First-principles data

* dissociation RuF5* → RuF4* + F* on the mixed Ru/Si-terminated RuSi(110) surface (CsCl structure) precovered with 16.5 Ru atoms per nm², 0.97 nm² of surface per periodic cell: rev-vdW-DF2 (remark: this method missed its lab check on clean surfaces' barriers) energy of the activated complex relative to the reactant in the gas phase -4.89 eV
* AlP (space group F-43m) doped with 3.8×10²⁰ cm⁻³ Mg occupying 1.56% of the Al sublattice, periodic dopants in the neutral charge state, lattice vectors of the r2SCAN-relaxed undoped host, spin-orbit effects omitted: LAK on r2SCAN geometries (remark: not checked against measurements) E_V − E_F (undoped host with the same number of holes in jellium) 0.080 eV
* lone F adatom on free-standing phosphorene-like (puckered) monolayer SnSe: r2SCAN+rVV10 (remark: not checked against measurements) neutral defect formation energy referenced to F2 gas -2.55 eV
* gaseous CuClBr, name: bromochlorocopper: binary-encounter-Bethe (BEB) theory on G0W0 levels//ωB97X-D3(BJ) (remark: not checked against measurements) total EI cross section (100 eV) 9.98 Å², total EI cross section (200 eV) 8.37 Å², total EI cross section (500 eV) 5.30 Å², total EI cross section (1000 eV) 3.35 Å²
* a-In–Ga–Zn–O with cation ratio In:Ga:Zn = 1:4:1, Ga atom (neighbours O at 1.81, 1.81 and 1.84 Å; H at 1.57 Å; nearest metal Ga at 3.01 Å; 1.57 Å from the defect) at interstitial H (charge -1; as H on metal; nearest metals Ga at 1.6 Å, Ga at 1.8 Å, Zn at 2.8 Å, Ga at 3.1 Å and In at 3.2 Å): HSE06 ΔSCF on r2SCAN geometries (remark: not checked against measurements; a learned potential made the glass; usually not the lowest form at this charge; without the cell's charged background, about 0.2 eV higher per unit of positive charge) Ga 2p chemical shift in binding energy, referenced to the average of all Ga sites in the defect-free film -0.36 eV
* non-polar orthorhombic (Pbcn) ZrO2 with S on 6.25% of the anion sites, Zr32O60S4 periodic cell, no epitaxial constraint, relaxed lattice: DFT (PBEsol) (remark: not checked against measurements) relative energy with respect to the ferroelectric Pca2_1 phase 54.5 meV per formula unit
* a-InZnO (In:Zn = 5:1), Zn atom (bonded to 5 O; to 4 O without the defect; 3.32 Å from the defect) at interstitial H (charge -1; as a hydroxyl; nearest metals In at 2.7 Å, In at 2.7 Å, In at 2.9 Å, In at 3.3 Å and In at 3.3 Å): DFT (r2SCAN) (remark: such values missed their lab check; a learned potential made the glass; metals trap two of the electrons, and in HSE06 such forms are almost never as stable as charge +1; includes a lasting rearrangement of the glass) C_Q (e²qQ/h) of ⁶⁷Zn 13.6 MHz, asymmetry parameter of the nuclear quadrupole interaction 0.71
* corundum (alumina), complex of an yttrium dopant on an aluminum site and a hafnium dopant on an aluminum site (Y_Al–Hf_Al), charge 0, spin 1/2, about C3 symmetry, nucleus: Al with 6 O at 1.84 to 2.01 Å, 3.53 Å from the atom with the most spin, mean of 3 alike: PBEsol on HSE06 geometries (remark: the isotropic part lacks core polarization) isotropic component of the aluminum-27 hyperfine interaction 2.22 MHz, ²⁷Al anisotropic hyperfine constant b (A∥ = a + 2b) 0.48 MHz
* dimerized Si(100) slab (2×1 reconstruction, one terminal H per dimer atom), band of the antisymmetric deformation of CH3 bonded to O (mixed with the antisymmetric deformation of CH3 bonded to C; umbrella of CH3 bonded to O; 2 modes per cell) at the reacting site after the step Si-H* + Hf(MeCp)2Me(OMe) → Si-Hf(MeCp)2(OMe)* + CH4, cell covering 1.2 square nanometres: r2SCAN+rVV10 (remark: the product may have lower forms) contrib. of named motion to band 44 %
* α-cristobalite SiO2(101) with 4.9 NH2 per nm², band of the Hf-N stretch of N bonded to two C and Hf (mixed with the rock of NH2 bonded to Hf and Si; the lower in wavenumber of 2 such; one mode per cell) at the reacting site after the step N-H* + Hf(NEtMe)4 → N-Hf(NEtMe)3* + HNEtMe, 1.6 nm² cell: rev-vdW-DF2 (remark: not checked against measurements; one of several forms of this termination; the product may have lower forms; less sure, as it couples to atoms that were held) integrated IR absorption intensity per cell, polarised along the surface normal 1.8 km/mol
* zircon-type ZrSiO4, bismuth dopant on a silicon site (Bi_Si), dopant-favourable growth limit, (Δμ_Bi, Δμ_Si) = (-1.72, -7.11) eV with respect to the elements: r2SCAN with HSE06 band edges (remark: not converged with the cell's size; not checked against measurements) formation energy (charge +1, Fermi level at VBM) 2.27 eV, formation energy (charge 0, Fermi level at VBM) 4.55 eV, formation energy (charge -1, Fermi level at VBM) 7.37 eV, defect formation energy with E_F halfway between the VBM and CBM 4.14 eV
* rutile tin dioxide, molybdenum dopant on a tin site (Mo_Sn), N↑ − N↓ equivalent to 0 μB at q = +2 and 1 μB at q = +1: DFT (r2SCAN) mass-weighted lattice relaxation ΔQ between the +2 and +1 charge states 1.76 amu^½ Å, largest atomic displacement between the +2 and +1 charge states 0.09 Å
* monoclinic zirconia, complex of a nitrogen dopant on an oxygen site and a gallium dopant on a zirconium site (N_O–Ga_Zr), charge +1, spin 1/2, on the O site with 3 Zr at a mean 2.09 Å, about C1 symmetry, nucleus: Zr with 7 O at 2.01 to 2.38 Å and 1 N at 2.95 Å, 2.95 Å from the atom with the most spin: r2SCAN on HSE06 geometries (remark: this charge is never the stable one) ⁹¹Zr quadrupole coupling constant C_Q -38.1 MHz, net spin within the atom's Voronoi cell 0.005 electrons
* SrO-terminated (001) surface of tetragonal SrTiO3, bare before adsorbing 0.8 HF per nm², simulation cell with a 1.21 nm² cross-section parallel to the surface: r2SCAN+rVV10 avg. Bader partial charge, added H on 1 O 0.61 e, mean bonded H-O interatomic distance, added H attached to 1 O 0.983 Å
* amorphous SiC:H dielectric whose H atomic fraction is 42% (represented by Si40C44H60), reaction Si-C + HCl → Si-Cl + H-C of one molecule with one Si-C bond, one site picked for a low TS, d(Si–C) = 1.9 Å, CN(attacked Si) = 4 C, CN(leaving C) = 4 Si, ∠Si–C–Si = 84°, 104°, 136° to the bond: r2SCAN+rVV10 (remark: this method missed its lab check on reaction energies; the glass is a bond-switching model) ΔE_r with respect to the isolated gas molecule and the empty glass host (exothermic if < 0) -0.02 eV
* BaTiO3 perovskite (1 Sc replacing Ti, 1 H interstitial, 8-f.u. cell), lowest-energy configuration found, zero stress, space group P1: HSE06 on r2SCAN+rVV10 geometries (remark: not checked against measurements) calculated energy band gap 3.8 eV